ferroelectric orthorhombic hafnium dioxide, N on the O site next to Al on the Hf site, charge -1, spin 1/2, on the O site with 3 Hf at a mean 2.10 Å, about C1 symmetry, nucleus: O with 3 Hf at 2.02 to 2.10 Å, 2.9 Å from the atom with the most spin by HSE06 hybrid DFT (remark: the electron may be partly the host's own) -> ¹⁷O A-tensor eigenvalue of smallest magnitude -4.49 MHz, principal component of A(¹⁷O) with the second-largest magnitude -4.56 MHz, ¹⁷O principal hyperfine coupling constant (largest in magnitude) -12.7 MHz, core correction A$_{1c}$ to the ¹⁷O Fermi-contact hyperfine coupling 1.95 MHz